First-principles data

- complex of one oxygen vacancy and 2 hydrogen atoms near the a-Al2O3/a-InGaZn4O7 interface, 0.7 Å deep in a-Al2O3, measured from interface 1: r2SCAN (remark: one site in one model; includes a wider rearrangement of the stack; a lower structure may be missing; not checked against measurements) −ΔE for the capture of 2 free H atoms, with q = +2 before and after capture 5.07 eV
- complex of one oxygen vacancy and 2 hydrogen atoms near the a-SiO2/a-InGaZnO4 interface, 5.6 Å deep in a-SiO2, measured from interface 1: r2SCAN (remark: one site in one model; the passivant doesn't stay bonded at the defect; includes a wider rearrangement of the stack; an unsure charge correction; not checked against measurements) E_bind(2 H) referenced to free atoms, positive for binding, at EF = EV of a-InGaZnO4 8.86 eV, total detachment energy of 2 H to free atoms, Fermi level at midgap of amorphous InGaZnO4 7.35 eV, energy required to remove 2 H as free atoms, with EF at the CBM of amorphous InGaZnO4 5.84 eV
- complex of one oxygen vacancy and 2 hydrogen atoms near the a-Al2O3/a-InGaZnO4 interface, 2.5 Å deep in a-InGaZnO4, measured from interface 2: HISS (remark: one site in one model; a nearby site is lower; a lower state of another sort isn't counted; a lower structure may be missing; includes a wider rearrangement of the stack; not checked against measurements) −ΔE for the capture of 2 free H atoms, with q = +2 before and after capture 6.48 eV
- complex of one oxygen vacancy and 2 hydrogen atoms near the a-HfO2/a-In2O3 interface, 5.4 Å deep in a-HfO2, measured from interface 1: HISS (remark: one site in one model; a nearby site is lower; a lower state of another sort isn't counted; a lower structure may be missing; not checked against measurements) −ΔE for the capture of 2 free H atoms, with q = +2 before and after capture 5.42 eV
- an O vacancy with added 2 H near the interface of amorphous HfO2 on amorphous InGaZn4O7, 1.8 Å into the amorphous HfO2 from interface 1: HSE06 (remark: one site in one model; the defect moves or rebonds away from this site; a lower structure may be missing; not checked against measurements) −ΔE for the capture of 2 free H atoms, with q = +2 before and after capture 3.87 eV
- regular Si-Si bond with added 2 H near the interface of nitrided SiO2 on Si(001), at a depth of 1.2 Å in the Si from interface 1: r2SCAN (remark: one site in one model; not checked against measurements) −ΔE for the capture of 2 free H atoms, with q = 0 before and after capture 4.89 eV, binding energy (positive if bound) relative to 2 free H atoms (Fermi level at the VBM of Si) 4.89 eV, binding energy (positive if bound) relative to 2 free H atoms (Fermi level at mid-gap of Si) 4.89 eV, binding energy (positive if bound) relative to 2 free H atoms (Fermi level at the CBM of Si) 4.89 eV
- a Ga vacancy with added 2 H near the interface of amorphous Al2O3 on amorphous InGa3Zn2O8, 2.2 Å into the amorphous InGa3Zn2O8 from interface 1: HISS (remark: one site in one model; the defect moves or rebonds away from this site; not checked against measurements) energy required to remove 2 H as free atoms, with EF at the CBM of amorphous InGa3Zn2O8 5.99 eV
- complex of one oxygen vacancy and 2 hydrogen atoms near the a-Al2O3/a-SiO2 interface, 2.1 Å deep in a-Al2O3, measured from interface 1: r2SCAN (remark: one site in one model; an unsure charge correction; a lower structure may be missing; not checked against measurements) −ΔE for the capture of 2 free H atoms, with q = +2 before and after capture 4.47 eV, total detachment energy of 2 H to free atoms, Fermi level at midgap of amorphous Al2O3 4.47 eV
- complex of one oxygen vacancy and 2 hydrogen atoms near the a-HfO2/a-InGa3Zn2O8 interface, 1.4 Å deep in a-InGa3Zn2O8, measured from interface 1: HSE06 (remark: one site in one model; includes a wider rearrangement of the stack; not checked against measurements) −ΔE for the capture of 2 free H atoms, with q = +1 before and after capture 4.39 eV
- N vacancy with added 2 H near the interface of Si3N4 on Si(001), at a depth of 0.1 Å in the Si from interface 1: HSE06 (remark: one site in one model; not checked against measurements) −ΔE for the capture of 2 free H atoms, with q = +1 before and after capture 6.24 eV, −ΔE for the capture of 2 free H atoms, with q = 0 before and after capture 6.10 eV, −ΔE for the capture of 2 free H atoms, with q = -1 before and after capture 5.68 eV, binding energy (positive if bound) relative to 2 free H atoms (Fermi level at the VBM of Si) 6.24 eV, binding energy (positive if bound) relative to 2 free H atoms (Fermi level at mid-gap of Si) 6.10 eV, binding energy (positive if bound) relative to 2 free H atoms (Fermi level at the CBM of Si) 5.78 eV
- complex of one oxygen vacancy and 2 hydrogen atoms near the a-Al2O3/a-In3GaZn2O8 interface, 2.6 Å deep in a-In3GaZn2O8, measured from interface 1: r2SCAN (remark: one site in one model; the defect moves or rebonds away from this site; a lower structure may be missing; the passivant doesn't stay bonded at the defect; includes a wider rearrangement of the stack; not checked against measurements) −ΔE for the capture of 2 free H atoms, with q = +2 before and after capture 6.05 eV, energy required to remove 2 H as free atoms, with EF at the CBM of amorphous In3GaZn2O8 6.05 eV
- an O vacancy with added 2 H near the interface of SiO2 on the polar faces of 4H-SiC, 0.9 Å into the amorphous SiO2 from interface 1, the Si face, (0001), of 4H-SiC against SiO2: r2SCAN (remark: one site in one model; the passivant doesn't stay bonded at the defect; not checked against measurements) −ΔE for the capture of 2 free H atoms, with q = +2 before and after capture 6.31 eV, binding energy (positive if bound) relative to 2 free H atoms (Fermi level at the VBM of 4H-SiC) 6.05 eV
- O vacancy with added 2 H near the interface of amorphous Al2O3 on β-Ga2O3(-201), 1.1 Å deep in a-Al2O3, measured from interface 1: r2SCAN (remark: one site in one model; includes a wider rearrangement of the stack; not checked against measurements) binding energy (positive if bound) relative to 2 free H atoms (Fermi level at the CBM of β-Ga2O3) 4.62 eV
- an O vacancy with added 2 H near the interface of amorphous HfO2 on amorphous In3GaZn2O8, 0.5 Å into the amorphous In3GaZn2O8 from interface 2: r2SCAN (remark: one site in one model; the defect moves or rebonds away from this site; a lower structure may be missing; not checked against measurements) −ΔE for the capture of 2 free H atoms, with q = +2 before and after capture 4.56 eV
- complex of one oxygen vacancy and 2 hydrogen atoms near the a-HfO2/a-SiO2 interface, 0.3 Å deep in a-HfO2, measured from interface 1: HSE06 (remark: one site in one model; a lower structure may be missing; the passivant doesn't stay bonded at the defect; a nearby site is lower; a lower state of another sort isn't counted; an unsure charge correction; not checked against measurements) E_bind(2 H) referenced to free atoms, positive for binding, at EF = EV of a-HfO2 9.17 eV